Simulation summary

Task: estimate the r2SCAN meta-GGA result for I substituting for Te in Pd2BiTe3 in P-3m1 (1 in 18).
Answer: lattice constant a 8.188 Å, lattice constant c 5.342 Å, mean distance from the doped site to its 3 nearest neighbours 2.811 Å and change in volume per atom 0.895 %

Q: What does r2SCAN meta-GGA give for Mg incorporated on the Ag sublattice (MgAg) (next to 12 Ag) in PtAg$_{3}$ in #187 (3.7% Mg doping)?
A: The lattice constant a is 2.826 Å, the lattice constant c is 9.576 Å, the mean distance from the doped site to its 12 nearest neighbours is 2.863 Å and the change in volume per atom is -0.105 %.

Task: estimate the r2SCAN meta-GGA result for Co substituting for Pt (4-fold site) in Ba2Pt3CuGe4 in C222 (1 in 9).
Answer: lattice constant a 6.328 Å, lattice constant b 6.370 Å, lattice constant c 10.16 Å, mean distance from the doped site to its 4 nearest neighbours 2.394 Å and change in volume per atom -0.965 %

Q: What does r2SCAN meta-GGA give for OsCd$_{2}$C$_{6}$N$_{6}$ in #162?
A: The lattice constant a is 6.362 Å and the lattice constant c is 6.617 Å.

Task: estimate the r2SCAN meta-GGA result for Al incorporated on the Fe sublattice (AlFe) in Mn$_{2}$FeCo in #25 (1 out of 8).
Answer: lattice constant a 2.441 Å, lattice constant b 3.902 Å, lattice constant c 4.290 Å, mean distance from the doped site to its 12 nearest neighbours 2.489 Å and change in volume per atom 1.165 %

Q: What does r2SCAN meta-GGA give for Ge incorporated on the Ga sublattice (GeGa) (site 2 of 2) in Ga$_{3}$B$_{4}$P$_{7}$ in #119 (16.7% Ge doping)?
A: The lattice constant a is 3.441 Å, the lattice constant c is 35.47 Å, the mean distance from the doped site to its 4 nearest neighbours is 2.305 Å and the change in volume per atom is -0.321 %.

Task: estimate the HSE06 hybrid DFT result for Al$_{3}$PAs$_{2}$ in #6.
Answer: lattice constant a 6.875 Å, lattice constant b 3.969 Å and lattice constant c 9.717 Å

Task: estimate the DFT (PBEsol) result for Ag incorporated on the Fe sublattice (AgFe) in L21 Co$_{2}$FeSi (1 out of 8).
Answer: lattice constant a 5.581 Å, mean distance from the doped site to its 8 nearest neighbours 2.522 Å and change in volume per atom 1.660 %